Calculated properties

Calculations on ordered AuBS<sub>0.5</sub>TeSe<sub>0.5</sub> [C2, No. 5] with r²SCAN yield a mean bond length between the Au site and its 4 nearest neighbours of 2.696 Å.
Calculations on AuCdAlTe3 [Cm] with r²SCAN yield a mean bond length between the Au site and its 4 nearest neighbours of 2.744 Å.
Calculations on Au2HgSnS3Te [Cm] with r²SCAN yield a mean bond length between the Au site and its 4 nearest neighbours of 2.683 Å.
With r2SCAN+D3(BJ), we obtain for AuAlSSe [Pm, No. 6] a mean bond length between the Au site and its 4 nearest neighbours of 2.642 Å.
Calculations on AuGaI<sub>4</sub> [I-4, No. 82] (lattice fixed to that of AgGaI<sub>4</sub>) with r²SCAN (remark: doubtful) yield a mean bond length between the Au site and its 4 nearest neighbours of 2.801 Å.
With r²SCAN, we obtain for Au<sub>2</sub>HgSiS<sub>3</sub>Se [Cm, No. 8] a mean bond length between the Au site and its 4 nearest neighbours of 2.688 Å.